LaZn3As3 (Cm, monoclinic), metal: Al; r²SCAN; lower limit of the electrochemical stability window vs. Al: 0.20 V; Al capacity of the first reduction step: 320 mAh/g